1. Bi2ScAlO6 (R3): PBEsol static dielectric constant κ 46.2
2. scheelite-type CaMoO4 (I41/a): r2SCAN+D3(BJ)-ATM static dielectric constant κ 10.8 [observed: static permittivity 10.79]
3. MgZn2O3 (Cc): r²SCAN static dielectric constant κ 7.6
4. TaAsO5 (P4/nmm): PBEsol static dielectric constant κ 18.5
5. Mg2NaAlTe4 (I-42m), lattice parameters set to Mg2AgAlTe4 values: r²SCAN static dielectric constant κ 7.0
6. Cu2InBSe4 (I-4): PBEsol (remark: doubtful) static dielectric constant κ 14.0
7. Ba2Bi2O2Se3 (C2/m): r²SCAN static dielectric constant κ 47.9
8. Ag2ScF5 (Immm), at a pressure of 6 GPa: r2SCAN+D3(BJ)-ATM static dielectric constant κ 8.2
9. Cs2Ga2Br3Cl3 (P1): PBEsol static dielectric constant κ 5.9
10. NaCuC2 (P4/mmm), under biaxial strain of -2% in the (110) plane: PBEsol (remark: doubtful) static dielectric constant κ 7.2
11. Ca2ZnWO6 (I4/m): r²SCAN (remark: doubtful: two programs disagree under PBEsol) static dielectric constant κ 52.8
12. NbSbP2O10 (P4mm), biaxially strained by +1.6% in the (001) plane, cell otherwise fixed: r²SCAN static dielectric constant κ 11.9
13. Mg2YSbO6 (R-3): r2SCAN+D3(BJ) static dielectric constant κ 10.8
14. KCu2VO4 (I-42m): PBEsol (remark: doubtful) static dielectric constant κ 15.4
15. HfO2 (Pbcn): r²SCAN static dielectric constant κ 21.6 [observed: HfO2 (phase not stated): static permittivity 25 (bulk value)]
16. Ba2Al3GaTe8 (P-42m): PBEsol (remark: doubtful) static dielectric constant κ 11.2